Relaxed structures from a DFT study of a Si dangling bond (backed by two Si and one Ge) near the interface of HfO2/SiO2 on Si0.75Ge0.25(001) strained to Si

They can include metastable forms and reference structures, such as a clean host or a free molecule. Learned potentials proposed many of the starting structures, and made any amorphous part.

A reaction's end (Ge22H6Hf33O130Si100), relaxed in r2SCAN:
291
Lattice="10.8885 0 0 0 10.8885 0 1.0626 -0.3853 38.1647" pbc="T T T"
O 2.843 2.769 0.081
O 8.312 8.139 0.128
Si 4.05 3.865 0.223
Si 9.477 9.274 0.199
Si 1.595 1.752 0.328
Si 2 7.061 0.293
Si 4.071 9.393 0.28
Si 7.206 6.983 0.401
Si 7.504 1.805 0.487
Si 9.144 3.575 0.485
Ge 2.829 0.06 1.541
Si 0.245 8.142 1.498
Si 8.517 0.055 1.635
Si 5.678 2.778 1.608
Si 3.072 5.51 1.638
Ge 5.59 8.184 1.629
Ge 8.304 5.393 1.733
Ge 0.068 2.758 1.764
Si 4.296 1.379 2.937
Ge 1.559 4.215 2.995
Si 9.81 6.794 2.961
Si 1.521 9.525 2.969
Ge 7.021 9.618 2.968
Si 6.917 4.095 3.134
Si 4.337 6.81 3.109
Si 9.768 1.297 3.174
Ge 8.404 8.164 4.346
Si 5.615 0.045 4.372
Ge 2.933 2.74 4.356
Si 8.347 2.717 4.426
Si 0.203 5.511 4.433
Si 2.913 8.203 4.368
Si 0.26 -0.042 4.468
Si 5.652 5.476 4.513
Si 1.59 1.371 5.801
Si 6.977 1.371 5.753
Si 4.259 4.109 5.784
Si 9.736 4.1 5.778
Si 7.043 6.835 5.822
Si 1.568 6.857 5.755
Si 9.742 9.523 5.773
Si 4.287 9.552 5.767
Ge 8.357 0.007 7.136
Ge 5.613 2.722 7.143
Si 2.967 0.046 7.164
Si 0.21 2.736 7.158
Ge 2.907 5.485 7.161
Si 8.411 5.477 7.169
Si 5.658 8.199 7.164
Ge 11.07 8.151 7.169
Si 9.737 1.374 8.525
Si 1.544 4.108 8.548
Ge 7 4.124 8.539
Si 4.317 6.824 8.544
Ge 1.571 9.571 8.54
Si 4.294 1.375 8.585
Si 9.725 6.802 8.598
Si 7.009 9.539 8.562
Si 5.691 0.032 9.933
Si 11.038 0.005 9.909
Ge 8.358 2.704 9.948
Si 2.949 2.796 9.901
Si 5.633 5.472 9.944
Si 11.095 5.45 9.95
Si 8.361 8.186 9.943
Ge 2.962 8.179 9.954
Si 1.554 1.398 11.132
Si 9.701 4.116 11.287
Si 1.562 6.809 11.326
Si 6.985 6.831 11.291
Si 4.373 9.565 11.288
Si 7.001 1.347 11.397
Si 4.31 4.117 11.358
Si 9.696 9.546 11.352
Ge 2.957 0.108 12.511
Ge 11.057 2.661 12.545
Si 2.976 5.536 12.703
Ge 8.331 5.474 12.699
Ge 5.681 8.193 12.75
Si 11.095 8.182 12.682
Si 8.336 -0.022 12.797
Si 5.661 2.734 12.765
Ge 1.563 4.074 13.886
Si 1.644 9.596 13.879
Si 4.287 1.332 14.079
Si 9.77 1.319 14.064
Si 9.743 6.849 14.081
Si 6.982 4.101 14.172
Si 4.235 6.912 14.188
Ge 7.035 9.525 14.351
Si 2.639 2.504 15.233
Si 10.919 5.212 15.236
Si 0.544 0.177 15.302
Si 8.715 2.964 15.325
Si 3.255 8.769 15.357
Si 5.053 10.417 15.403
Si 5.836 5.762 15.455
Si 8.253 7.834 15.628
O 1.567 1.377 15.745
O 9.818 4.1 15.802
O 7.06 6.754 15.894
H 0.801 5.82 16.341
O 3.065 3.304 16.58
O 8.193 2.179 16.664
O 11.187 10.247 16.71
H 5.29 -0.042 16.812
O 2.475 8.649 16.832
O 5.106 5.427 16.879
O 8.899 8.077 17.124
Si 1.273 9.365 17.685
O 6.478 3.549 18.003
Si 2.592 3.374 18.125
Si 7.864 2.721 18.154
O 1.071 3.974 18.24
O 10.04 5.912 18.162
Si 5.315 4.639 18.267
Si 9.786 7.5 18.365
O 11.217 8.253 18.386
O 9.226 3.477 18.648
O 2.684 1.896 18.745
O 3.83 4.21 18.793
Si 10.505 4.492 18.813
O 1.963 10.263 18.842
O 7.448 1.528 19.134
H 5.073 8.453 19.284
O 5.954 5.545 19.45
H 5.038 7.732 19.51
Si 2.066 0.754 19.691
O 8.997 7.739 19.79
O 0.566 1.279 20.054
O 6.67 10.108 20.146
Si 7.532 0.576 20.424
O 10.723 4.733 20.386
O 9.126 0.274 20.606
O 2.929 0.562 21.037
Si 6.378 5.166 20.973
Si 10.393 1.038 21.223
O 7.823 4.517 21.245
Si 9.177 7.987 21.387
Hf 5.972 8.793 21.425
O 5.27 4.135 21.593
O 6.356 6.644 21.666
O 7.072 1.243 21.812
O 3.255 5.754 21.824
O 10.342 8.951 21.761
Hf 9.712 4.463 21.996
O 10.034 2.419 22.071
O 4.145 8.229 22.117
O 9.303 6.576 22.236
O 7.822 8.559 22.192
O 2.833 3.134 22.323
O 1.541 7.689 22.31
Si 3.876 4.352 22.352
O 11.045 0.277 22.499
Si 2.999 7.169 22.552
O 5.386 10.273 22.717
Hf 3.135 1.021 22.954
O 11.287 4.817 23.308
Hf 0.68 9.225 23.29
Hf 7.561 6.628 23.491
O 2.567 9.949 23.455
Hf 6.563 0.841 23.688
O 4.888 1.951 23.74
O 1.581 1.807 23.903
O 3.829 4.584 24.01
O 6.459 4.994 23.978
Hf 10.426 1.529 24.126
O 8.85 4.853 24.107
O 8.402 1.969 24.17
O 3.324 7.177 24.224
O 5.869 7.592 24.223
Hf 1.834 3.82 24.338
Hf 4.438 9.173 24.267
O 11.45 7.815 24.821
Hf 10.416 6.022 24.898
O 8.714 7.438 24.946
O 10.624 10.586 24.893
O 6.211 10.132 25.04
O 3.706 0.331 25.212
Hf 7.494 3.593 25.171
Hf 5.028 5.903 25.152
O 10.986 3.066 25.42
O 1.364 5.467 25.636
O 6.567 1.656 25.7
Hf 4.529 2.185 25.879
O 2.706 3.001 26.063
O 5.578 3.995 26.091
Hf 2.147 7.304 26.171
O 3.703 8.762 26.177
O 6.691 6.252 26.489
O 3.749 6.008 26.674
O 8.59 9.753 26.679
O 9.771 5.979 26.77
Hf 6.805 -0.261 26.907
Hf 8.284 7.571 26.943
Hf 10.51 10.403 26.948
O 1.443 0.761 27.004
O 1.269 9.104 27.027
O 7.985 3.739 27.065
Hf 3.01 10.458 27.054
O 9.913 1.437 27.187
Hf 0.929 2.701 27.317
O 4.681 0.872 27.509
O 6.479 8.802 27.712
Hf 6.5 4.897 28.055
O 1.936 6.891 28.234
O 9.962 7.93 28.178
O 7.255 1.114 28.344
O 10.377 3.897 28.36
Hf 8.865 2.476 28.533
O 2.229 3.777 28.481
O 4.894 3.65 28.614
Hf 3.368 5.457 28.655
O 8.011 6.156 28.713
Hf 9.943 5.838 28.91
O 5.215 6.372 29.01
O 2.761 9.706 29.019
O 10.608 10.319 29.032
Hf 0.823 8.496 29.134
Hf 5.587 1.86 29.361
O 0.914 1.851 29.505
Hf 5.755 8.313 29.545
O 7.289 3.449 29.561
O 5.398 10.469 29.819
O 3.718 1.49 30.053
O 11.056 6.922 30.272
O 9.266 1.862 30.43
Hf 2.347 2.952 30.359
O 2.894 5.096 30.542
O 7.372 8.194 30.522
Hf 10.889 0.474 30.741
Hf 3.592 10.345 30.674
O 9.527 4.649 30.893
O 4.39 8.453 31.043
O 0.912 9.346 31.043
O 5.841 2.486 31.395
Hf 7.918 3.225 31.55
O 1.937 0.841 31.758
O 1.043 3.67 31.811
Si 10.565 4.487 32.112
Si 7.7 8.389 32.092
O 3.491 3.362 32.229
O 7.062 4.912 32.225
Hf 11.153 7.852 32.296
O 9.871 0.076 32.434
O 2.38 7.195 32.416
O 9.16 7.827 32.359
O 7.45 9.936 32.468
Hf 2.501 5.166 32.616
Si 4.822 2.583 32.67
O 7.796 1.689 32.787
O 11.222 5.797 32.779
O 6.487 7.574 32.905
O 3.2 9.821 32.855
O 4.252 1.1 33.043
Si 8.397 0.229 33.078
Si 2.739 0.459 33.146
O 4.712 5.926 33.094
Hf 4.042 7.934 33.113
O 9.742 3.57 33.21
Si 6.362 5.921 33.239
O 5.432 3.304 34.001
O 11.188 8.707 34.087
O 1.914 0.766 34.464
O 2.426 5.173 34.579
O 8.252 0.047 34.702
O 7.174 5.824 34.653
Si 9.966 3.419 34.871
O 3.404 7.588 34.972
O 11.494 2.871 35.208
O 8.775 2.491 35.413
O 9.626 4.899 35.413
O 9.248 7.455 35.394
O 3.476 2.53 35.48
Si 5.104 2.784 35.528
Si 10.748 8.123 35.517
Si 1.944 1.95 35.582
Si 8.478 6.046 35.609
Si 2.427 6.427 35.598
Si 7.793 1.222 35.71
O 6.181 1.549 35.664
O 11.809 6.958 35.88
O 5.44 3.78 36.779
O 10.809 9.2 36.766
O 1.85 1.262 37.046
O 2.839 5.855 37.068
O 7.865 5.972 37.113
O 8.116 0.759 37.215
H 5.787 9.581 37.238
H 10.707 3.628 37.334
O 4.019 7.91 37.969

A reaction's end (Ge22H6Hf33O130Si100), relaxed in r2SCAN:
291
Lattice="10.8885 0 0 0 10.8885 0 1.0626 -0.3853 38.1647" pbc="T T T"
O 2.837 2.763 0.08
O 8.306 8.134 0.128
Si 4.043 3.86 0.225
Si 9.472 9.269 0.202
Si 1.588 1.747 0.327
Si 1.993 7.055 0.294
Si 4.064 9.387 0.28
Si 7.2 6.979 0.402
Si 7.498 1.8 0.487
Si 9.137 3.569 0.486
Ge 2.821 0.054 1.541
Si 0.238 8.135 1.5
Si 8.509 0.049 1.636
Si 5.671 2.771 1.609
Si 3.064 5.503 1.639
Ge 5.582 8.178 1.63
Ge 8.297 5.387 1.734
Ge 0.061 2.751 1.765
Si 4.288 1.372 2.937
Ge 1.551 4.208 2.997
Si 9.802 6.787 2.961
Si 1.514 9.518 2.97
Ge 7.014 9.611 2.969
Si 6.909 4.088 3.134
Si 4.329 6.803 3.11
Si 9.76 1.29 3.175
Ge 8.396 8.156 4.347
Si 5.606 0.038 4.372
Ge 2.925 2.732 4.356
Si 8.338 2.71 4.428
Si 0.195 5.504 4.434
Si 2.905 8.196 4.369
Si 5.643 5.469 4.513
Si 0.251 10.839 4.469
Si 1.581 1.363 5.802
Si 6.968 1.363 5.754
Si 4.251 4.101 5.785
Si 9.727 4.092 5.779
Si 1.559 6.849 5.755
Si 7.035 6.826 5.823
Si 4.278 9.544 5.768
Si 9.734 9.514 5.774
Ge 8.347 -0.003 7.136
Ge 5.603 2.713 7.145
Si 2.958 0.038 7.166
Si 0.201 2.727 7.158
Ge 2.897 5.476 7.161
Si 8.402 5.468 7.171
Ge 11.061 8.143 7.171
Si 5.649 8.19 7.164
Si 9.728 1.364 8.524
Si 1.534 4.099 8.549
Ge 6.992 4.113 8.541
Si 4.308 6.813 8.543
Ge 1.562 9.562 8.542
Si 4.284 1.366 8.588
Si 9.715 6.793 8.6
Si 7 9.53 8.562
Si 5.681 0.022 9.934
Si 11.028 -0.003 9.911
Ge 8.35 2.691 9.949
Si 2.936 2.786 9.904
Si 5.622 5.461 9.943
Si 8.351 8.178 9.945
Si 11.084 5.439 9.951
Ge 2.954 8.167 9.954
Si 1.54 1.39 11.139
Si 9.692 4.101 11.288
Si 1.553 6.798 11.326
Si 6.974 6.821 11.287
Si 4.362 9.555 11.287
Si 6.993 1.334 11.399
Si 4.3 4.106 11.358
Si 9.686 9.539 11.354
Ge 2.945 0.096 12.511
Ge 11.044 2.649 12.559
Si 2.965 5.523 12.704
Ge 8.318 5.46 12.691
Ge 5.672 8.183 12.747
Si 11.088 8.173 12.679
Si 8.328 -0.032 12.806
Si 5.65 2.721 12.763
Ge 1.559 4.059 13.895
Si 1.632 9.587 13.883
Si 4.279 1.316 14.076
Si 9.752 1.312 14.085
Si 9.738 6.829 14.065
Si 6.967 4.093 14.167
Si 4.222 6.904 14.182
Ge 7.028 9.504 14.353
Si 2.638 2.487 15.24
Si 10.913 5.204 15.236
Si 0.535 0.167 15.312
Si 8.695 2.969 15.337
Si 5.818 5.751 15.45
Si 3.247 8.76 15.358
Si 5.047 10.402 15.401
Si 8.252 7.8 15.617
O 1.562 1.364 15.753
O 9.806 4.1 15.808
O 7.053 6.73 15.885
H 0.788 5.822 16.34
O 3.077 3.282 16.586
O 8.155 2.219 16.686
O 11.183 10.232 16.718
H 5.28 -0.048 16.808
O 2.47 8.64 16.833
O 5.084 5.428 16.873
O 8.922 8.006 17.107
H 7.928 -0.111 17.27
H 8.372 10.216 17.459
Si 1.272 9.352 17.691
Si 2.607 3.36 18.131
O 6.493 3.614 18.051
Si 7.853 2.748 18.186
O 1.081 3.949 18.244
O 10.058 5.882 18.182
Si 5.304 4.682 18.282
Si 9.798 7.468 18.368
O 11.219 8.238 18.393
O 9.243 3.452 18.681
O 2.702 1.884 18.757
O 3.829 4.213 18.802
Si 10.525 4.466 18.831
O 1.955 10.255 18.849
O 7.399 1.562 19.163
O 5.918 5.614 19.457
Si 2.068 0.746 19.695
O 8.999 7.723 19.787
O 0.571 1.279 20.058
O 6.651 10.092 20.143
Si 7.519 0.566 20.417
O 10.751 4.718 20.401
O 9.119 0.275 20.566
O 2.926 0.555 21.047
Si 6.378 5.204 20.961
Si 10.378 1.036 21.209
O 7.826 4.546 21.216
Si 9.191 7.989 21.381
Hf 5.992 8.813 21.472
O 5.283 4.163 21.592
O 6.377 6.671 21.677
O 10.365 8.95 21.73
O 7.085 1.206 21.827
O 3.246 5.755 21.821
Hf 9.706 4.463 21.99
O 4.144 8.231 22.045
O 10.015 2.416 22.058
O 9.316 6.582 22.241
O 7.853 8.579 22.207
O 2.854 3.135 22.324
Si 3.886 4.364 22.349
O 1.544 7.694 22.307
O 11.015 0.275 22.494
Si 3.008 7.183 22.528
O 5.38 10.282 22.741
Hf 3.148 1.029 22.954
O 11.283 4.809 23.305
Hf 0.683 9.23 23.279
Hf 7.574 6.639 23.494
O 2.572 9.951 23.453
Hf 6.574 0.845 23.709
O 4.901 1.959 23.751
O 1.58 1.808 23.883
O 3.833 4.6 24.007
O 6.463 5.009 23.977
Hf 10.424 1.535 24.115
O 8.851 4.862 24.108
O 8.401 1.983 24.174
O 3.339 7.204 24.204
O 5.873 7.615 24.205
Hf 1.839 3.823 24.328
Hf 4.429 9.189 24.287
O 11.454 7.824 24.815
Hf 10.422 6.028 24.891
O 8.723 7.451 24.948
O 10.626 10.597 24.892
Hf 5.032 5.92 25.142
O 6.212 10.14 25.056
O 3.709 0.333 25.215
Hf 7.495 3.606 25.172
O 10.993 3.067 25.415
O 1.372 5.475 25.623
O 6.575 1.665 25.715
Hf 4.536 2.194 25.886
O 2.709 3.004 26.053
O 5.58 4.007 26.086
Hf 2.147 7.311 26.166
O 3.707 8.767 26.189
O 6.693 6.263 26.481
O 3.751 6.018 26.665
O 8.594 9.763 26.684
O 9.782 5.987 26.766
Hf 6.808 -0.254 26.922
Hf 8.29 7.579 26.943
Hf 10.513 10.414 26.946
O 1.447 0.768 27.005
O 1.27 9.112 27.025
O 7.988 3.75 27.065
Hf 3.011 10.466 27.062
O 9.916 1.446 27.191
Hf 0.929 2.708 27.311
O 4.683 0.877 27.512
O 6.486 8.803 27.716
Hf 6.501 4.907 28.05
O 1.933 6.894 28.227
O 9.963 7.935 28.18
O 7.26 1.122 28.354
O 10.382 3.905 28.359
Hf 8.869 2.487 28.536
O 2.234 3.779 28.474
O 4.897 3.653 28.605
Hf 3.367 5.462 28.648
O 8.014 6.163 28.706
Hf 9.946 5.845 28.908
O 5.214 6.375 29.005
O 2.76 9.711 29.023
O 10.611 10.325 29.03
Hf 0.823 8.502 29.135
Hf 5.59 1.87 29.362
O 0.914 1.857 29.504
Hf 5.755 8.315 29.547
O 7.289 3.46 29.561
O 5.401 10.471 29.816
O 3.72 1.496 30.053
O 11.059 6.927 30.271
O 9.269 1.872 30.431
Hf 2.347 2.958 30.355
O 2.895 5.101 30.535
O 7.372 8.19 30.524
Hf 10.89 0.48 30.741
Hf 3.597 10.35 30.676
O 9.527 4.656 30.891
O 4.391 8.457 31.044
O 0.908 9.351 31.043
O 5.841 2.494 31.394
Hf 7.919 3.233 31.551
O 1.937 0.845 31.756
O 1.044 3.677 31.807
Si 10.565 4.492 32.109
Si 7.699 8.392 32.093
O 3.49 3.369 32.226
O 7.061 4.918 32.225
Hf 11.152 7.857 32.298
O 9.87 0.081 32.431
O 2.38 7.201 32.415
O 9.159 7.831 32.36
O 7.45 9.941 32.463
Hf 2.501 5.172 32.612
Si 4.821 2.589 32.669
O 7.794 1.694 32.784
O 11.222 5.801 32.778
O 6.487 7.58 32.91
O 3.201 9.825 32.855
O 4.251 1.105 33.039
Si 8.396 0.234 33.075
Si 2.737 0.464 33.144
O 4.711 5.931 33.092
Hf 4.041 7.939 33.116
O 9.742 3.574 33.207
Si 6.36 5.926 33.24
O 5.429 3.309 34.002
O 11.185 8.71 34.089
O 1.912 0.769 34.461
O 2.425 5.175 34.575
O 8.249 0.048 34.698
O 7.17 5.825 34.654
Si 9.963 3.42 34.87
O 3.402 7.588 34.972
O 11.492 2.873 35.205
O 8.772 2.491 35.409
O 9.623 4.9 35.411
O 9.245 7.455 35.394
O 3.473 2.531 35.478
Si 5.1 2.785 35.529
Si 10.745 8.123 35.519
Si 1.941 1.951 35.581
Si 8.475 6.046 35.61
Si 2.425 6.426 35.597
Si 7.79 1.223 35.708
O 6.178 1.55 35.66
O 11.806 6.957 35.877
O 5.436 3.777 36.781
O 10.805 9.196 36.769
O 1.845 1.261 37.044
O 2.833 5.851 37.066
O 7.861 5.969 37.112
O 8.113 0.758 37.212
H 5.78 9.575 37.239
H 10.699 3.621 37.333
O 4.012 7.904 37.969

A reaction's end (Ge22H6Hf33O130Si100), relaxed in r2SCAN:
291
Lattice="10.8885 0 0 0 10.8885 0 1.0626 -0.3853 38.1647" pbc="T T T"
O 2.86 2.76 0.074
O 8.331 8.128 0.125
Si 4.063 3.861 0.22
Si 9.491 9.269 0.199
Si 1.609 1.746 0.324
Si 2.014 7.056 0.29
Si 4.089 9.384 0.273
Si 7.221 6.977 0.401
Si 7.518 1.8 0.483
Si 9.161 3.568 0.48
Ge 2.846 0.052 1.533
Si 0.263 8.137 1.495
Si 8.532 0.049 1.63
Si 5.695 2.774 1.603
Si 3.087 5.504 1.633
Ge 5.606 8.178 1.626
Ge 8.322 5.385 1.728
Ge 0.085 2.752 1.761
Si 4.315 1.37 2.93
Ge 1.578 4.206 2.991
Si 9.83 6.785 2.955
Si 1.542 9.517 2.964
Ge 7.041 9.608 2.963
Si 6.937 4.086 3.13
Si 4.356 6.801 3.104
Si 9.786 1.288 3.168
Ge 2.954 2.731 4.349
Ge 8.425 8.155 4.34
Si 5.636 0.036 4.364
Si 8.367 2.707 4.421
Si 0.224 5.503 4.427
Si 2.934 8.194 4.363
Si 5.672 5.468 4.507
Si 0.28 10.838 4.462
Si 7 1.358 5.746
Si 1.591 6.846 5.748
Si 1.612 1.362 5.794
Si 4.282 4.098 5.777
Si 9.759 4.088 5.771
Si 7.066 6.824 5.815
Si 4.312 9.542 5.759
Si 9.765 9.512 5.766
Ge 8.384 -0.003 7.13
Ge 5.635 2.706 7.133
Si 2.993 0.036 7.153
Si 0.235 2.726 7.152
Ge 2.93 5.474 7.155
Si 8.435 5.465 7.159
Ge 0.205 8.14 7.161
Si 5.683 8.188 7.157
Si 9.768 1.361 8.522
Si 1.57 4.096 8.543
Ge 7.028 4.104 8.523
Si 4.344 6.811 8.537
Ge 1.601 9.558 8.526
Si 4.315 1.364 8.577
Si 9.751 6.788 8.588
Si 7.037 9.527 8.553
Si 5.714 0.02 9.919
Si 11.08 -0.006 9.9
Ge 8.387 2.692 9.941
Si 2.973 2.784 9.899
Si 5.66 5.446 9.924
Si 11.122 5.439 9.943
Ge 2.988 8.168 9.945
Si 8.392 8.173 9.932
Si 1.588 1.384 11.141
Si 9.734 4.1 11.281
Si 1.59 6.798 11.32
Si 7.016 6.8 11.26
Si 9.743 9.53 11.332
Si 4.399 9.554 11.276
Si 7.021 1.336 11.381
Si 4.338 4.104 11.352
Ge 3.004 0.101 12.522
Ge 11.084 2.646 12.552
Si 3.005 5.527 12.697
Ge 8.364 5.464 12.684
Ge 5.702 8.15 12.706
Si 11.134 8.17 12.684
Si 8.373 -0.038 12.751
Si 5.684 2.72 12.763
Ge 1.604 4.059 13.885
Si 1.688 9.587 13.884
Si 4.335 1.318 14.109
Si 9.771 1.302 14.054
Si 9.782 6.825 14.075
Si 7.009 4.098 14.153
Si 4.259 6.908 14.183
Ge 7.094 9.467 14.252
Si 2.66 2.489 15.25
Si 10.948 5.186 15.234
Si 0.547 0.162 15.28
Si 8.722 2.955 15.321
Si 5.181 10.372 15.348
Si 5.861 5.753 15.44
Si 3.305 8.777 15.377
Si 8.281 7.817 15.601
O 1.537 1.392 15.714
O 9.842 4.075 15.797
O 7.085 6.743 15.883
H 0.812 5.806 16.345
O 3.046 3.26 16.625
H 5.648 -0.158 16.712
O 8.163 2.195 16.658
O 11.197 10.24 16.693
O 5.121 5.408 16.855
O 2.51 8.686 16.85
H 3.238 0.56 17.081
O 8.905 8.101 17.101
H 3.92 0.444 17.337
Si 1.277 9.373 17.686
O 6.43 3.526 18.046
Si 7.83 2.715 18.155
Si 2.555 3.411 18.159
O 1.031 4.011 18.222
O 9.996 5.923 18.151
Si 5.295 4.658 18.268
Si 9.777 7.516 18.349
O 11.224 8.243 18.365
O 9.185 3.486 18.648
O 3.797 4.269 18.79
Si 10.463 4.506 18.803
O 2.607 1.985 18.887
O 1.902 10.296 18.862
O 7.439 1.494 19.116
O 5.948 5.572 19.438
Si 1.989 0.773 19.736
O 8.993 7.766 19.777
O 11.362 1.26 20.072
O 6.595 10.089 20.146
Si 7.465 0.561 20.423
O 10.691 4.739 20.376
O 9.047 0.245 20.661
Si 6.36 5.189 20.961
O 2.845 0.551 21.082
O 7.801 4.533 21.248
Si 10.316 1.026 21.252
Si 9.173 8.002 21.376
Hf 5.961 8.802 21.477
O 5.25 4.161 21.586
O 6.349 6.663 21.663
O 10.348 8.955 21.745
O 6.987 1.249 21.797
O 3.217 5.756 21.827
Hf 9.691 4.468 21.991
O 4.111 8.231 22.047
O 9.983 2.423 22.084
O 9.291 6.586 22.225
O 7.828 8.578 22.201
O 2.824 3.138 22.34
O 1.514 7.691 22.326
Si 3.86 4.364 22.354
O 10.98 0.278 22.529
Si 2.979 7.182 22.537
O 5.356 10.278 22.743
Hf 3.112 1.03 22.979
O 11.268 4.818 23.306
Hf 0.657 9.231 23.298
Hf 7.557 6.637 23.483
O 2.547 9.946 23.473
Hf 6.54 0.856 23.696
O 4.87 1.967 23.76
O 1.55 1.813 23.904
O 3.814 4.604 24.011
O 6.444 5.01 23.974
Hf 10.397 1.537 24.147
O 8.834 4.864 24.106
O 8.37 1.973 24.169
O 3.32 7.205 24.212
O 5.855 7.617 24.194
Hf 1.818 3.829 24.335
Hf 4.41 9.189 24.291
O 11.431 7.824 24.831
Hf 10.403 6.027 24.897
O 8.702 7.447 24.943
O 10.609 10.594 24.912
Hf 5.016 5.924 25.142
O 6.189 10.147 25.053
O 3.685 0.34 25.221
Hf 7.474 3.606 25.169
O 10.969 3.084 25.427
O 1.356 5.479 25.629
O 6.551 1.67 25.713
Hf 4.518 2.199 25.895
O 2.689 3.009 26.06
O 5.564 4.013 26.086
Hf 2.131 7.313 26.172
O 3.693 8.769 26.194
O 6.676 6.267 26.482
O 3.737 6.02 26.668
O 8.575 9.762 26.684
O 9.762 5.989 26.77
Hf 6.789 -0.252 26.917
Hf 8.273 7.581 26.941
O 1.43 0.77 27.014
O 1.258 9.114 27.033
Hf 10.493 10.408 26.959
O 7.973 3.751 27.061
Hf 2.993 10.468 27.067
O 9.899 1.446 27.185
Hf 0.916 2.711 27.319
O 4.67 0.875 27.515
O 6.469 8.805 27.715
Hf 6.487 4.908 28.048
O 1.922 6.896 28.233
O 9.951 7.941 28.178
O 7.246 1.124 28.35
O 10.366 3.907 28.361
Hf 8.854 2.487 28.534
O 2.22 3.784 28.479
O 4.885 3.65 28.601
Hf 3.355 5.466 28.65
O 7.998 6.167 28.707
Hf 9.93 5.848 28.91
O 5.203 6.375 29.006
O 2.748 9.713 29.028
O 10.596 10.327 29.041
Hf 0.812 8.504 29.139
Hf 5.58 1.869 29.363
O 0.905 1.861 29.507
Hf 5.749 8.314 29.547
O 7.279 3.463 29.559
O 5.393 10.471 29.818
O 3.711 1.495 30.054
O 11.046 6.928 30.272
O 9.257 1.873 30.429
Hf 2.341 2.959 30.358
O 2.892 5.1 30.539
O 7.366 8.192 30.525
Hf 10.882 0.483 30.746
Hf 3.591 10.35 30.678
O 9.519 4.658 30.893
O 4.384 8.455 31.043
O 0.9 9.351 31.047
O 5.834 2.496 31.393
Hf 7.911 3.234 31.55
O 1.931 0.845 31.759
O 1.038 3.678 31.807
Si 10.558 4.493 32.11
Si 7.693 8.395 32.094
O 3.484 3.367 32.23
O 7.058 4.921 32.225
Hf 11.147 7.857 32.3
O 9.863 0.087 32.435
O 2.376 7.199 32.416
O 9.154 7.836 32.364
O 7.443 9.944 32.462
Hf 2.495 5.172 32.615
Si 4.817 2.589 32.669
O 7.786 1.697 32.785
O 11.216 5.801 32.779
O 6.482 7.582 32.91
O 3.197 9.825 32.855
O 4.249 1.104 33.038
Si 8.388 0.237 33.076
Si 2.735 0.463 33.146
O 4.709 5.931 33.095
Hf 4.038 7.938 33.115
O 9.739 3.571 33.207
Si 6.359 5.928 33.242
O 5.431 3.308 33.999
O 11.188 8.71 34.089
O 1.914 0.768 34.465
O 2.424 5.175 34.576
O 8.245 0.048 34.698
O 7.173 5.828 34.654
Si 9.965 3.419 34.869
O 3.401 7.59 34.972
O 11.494 2.871 35.204
O 8.775 2.491 35.411
O 9.627 4.9 35.409
O 9.249 7.457 35.393
O 3.477 2.535 35.477
Si 5.104 2.787 35.527
Si 10.749 8.124 35.519
Si 1.946 1.953 35.582
Si 8.479 6.047 35.609
Si 2.426 6.426 35.598
Si 7.792 1.224 35.71
O 6.18 1.551 35.664
O 11.808 6.956 35.88
O 5.446 3.784 36.775
O 10.816 9.2 36.766
O 1.857 1.263 37.045
O 2.842 5.852 37.065
O 7.871 5.969 37.113
O 8.121 0.757 37.212
H 5.806 9.57 37.231
H 10.723 3.622 37.329
O 4.039 7.899 37.962
